Calculated properties

When K2PbBiSb (potassium lead bismuth antimonide) (space group Ima2, No. 46) is calculated with SCAN, the density of states within about 0.4 eV of the Fermi level is 0.465 states/eV per atom.

We ran r2SCAN on ScAl intermetallic (space group P2_1/m, No. 11) and found that its density of states within about 0.4 eV of the Fermi level is 0.894 states/eV per atom and its highest zone-centre vibration of the computed cell is 355.8 cm⁻¹.

When Ga2InNi3Fe3Nb3 (space group Imm2, No. 44) is calculated with r²SCAN+rVV10, the density of states within about 0.4 eV of the Fermi level is 0.428 states/eV per atom, the spin polarisation near the Fermi level is 5.75 %, the largest spin moment on one atom is 1.613 μB and the energy of mixing from NbFeNiGa and NbFeNiIn in the F-43m structure is 9.142 meV/atom.

We ran HISS on MoSe2 (molybdenum selenide) (space group Pa-3, No. 205) and found that its density of states within about 0.4 eV of the Fermi level is 0.022 states/eV per atom, its spin polarisation near the Fermi level is -29.88 % and its largest spin moment on one atom is 2.312 μB.

We ran optPBE-vdW on Hf2NiGa3 intermetallic (space group R-3m, No. 166) and found that its density of states within about 0.4 eV of the Fermi level is 0.758 states/eV per atom.

We ran PBEsol on CoV intermetallic (space group P4/mmm, No. 123) and found that its density of states within about 0.4 eV of the Fermi level is 1.181 states/eV per atom.

We ran r²SCAN+SOC on AuCu4In3 intermetallic (space group Pmm2, No. 25) and found that its density of states within about 0.4 eV of the Fermi level is 0.385 states/eV per atom.

We ran LAK on ordered Hf0.75Ti0.25Se1.25Te0.75 (space group P3m1, No. 156) (at 2 GPa) and found that its density of states within about 0.4 eV of the Fermi level is 0.258 states/eV per atom.

We ran PBEsol on Mg3Hf4Zr2 (space group P-1) and found that its density of states within about 0.4 eV of the Fermi level is 0.739 states/eV per atom, its shear modulus (Hill average) is 49.12 GPa, its Young's modulus (Hill average) is 121.8 GPa, its highest zone-centre vibration of the computed cell is 243.9 cm⁻¹, its energy of mixing from MgZr2 and MgHf2 in the R-3m structure is 1.982 meV/atom and its Poisson's ratio (Hill average) is 0.240.

We ran PBEsol on ScAgIn intermetallic (space group Pm, No. 6) (remark: doubtful: it relaxed to a cell whose proportions differ from the given one's by over 8%) and found that its density of states within about 0.4 eV of the Fermi level is 0.698 states/eV per atom.

When ordered SrNiSi0.5Ge2.5 (space group Amm2, No. 38) is calculated with LDA, the density of states within about 0.4 eV of the Fermi level is 0.347 states/eV per atom.

When TiMnAlGa (space group I4/mmm) is calculated with LDA (VWN), the density of states within about 0.4 eV of the Fermi level is 0.729 states/eV per atom, the spin polarisation near the Fermi level is -11.28 % and the largest spin moment on one atom is 2.231 μB.